{"compound": "BaCoNiP₂", "space_group": "I-4m2", "system": "(100) surface, 7.6 Å thick film", "method": "DFT-r2SCAN", "density of states within about 0.2 eV of the Fermi level [states/eV per atom]": 0.596}
{"compound": "PdRhSe₃", "space_group": "R-3", "system": "(10-10) surface, 5.5 Å thick film", "method": "optB88-vdW", "work function [eV]": 5.38}
{"compound": "La₂Cu₂GeSn", "space_group": "P-6m2", "system": "neutral missing lanthanum atom, supercell of 24 atoms", "method": "HISS", "remark": "doubtful", "density of states within about 0.4 eV of the Fermi level [states/eV per atom]": 0.374}
{"compound": "Zn₂SnSiP₄", "space_group": "I-4", "system": "indium substituting for silicon, sublattice concentration 1/5", "method": "DFT-r2SCAN", "lattice constant a [Å]": 5.535, "lattice constant c [Å]": 10.99, "mean distance from the doped site to its 4 nearest neighbours [Å]": 2.516, "change in volume per atom [%]": 1.693}